DFT results

Compound & Symmetry & System & Functional & Computed largest spacing between adjacent energy levels near the Fermi level [eV] & Computed energy gap between occupied and unoccupied states [eV] & expt. \\
\hline
Cs$_2$TeOF$_4$ & Cmcm, #63 & - & M05 & 7.758 & 7.758 & - \\
scandium(III) sulfide & C2/c, #15 & neutral scandium-site vacancy (site 1 of 2), 30-atom cell & mBEEF & 1.340 & 0.000 & undoped Sc2S3 (Fddd): band gap 2.8 eV \\
tantalum pentoxide & Cmmm, #65 & tin substitutional on tantalum, 12.5% Sn & HSE06 hybrid DFT & 3.749 & 0.000 & undoped Ta2O5 (phase not stated): band gap 3.9 eV \\
ordered BeSn$_{0.5}$Si$_{0.5}$As$_2$ & I$\bar{4}$, #82 & bismuth substitutional on arsenic, 12.5% Bi & DSH & 0.948 & 0.948 & - \\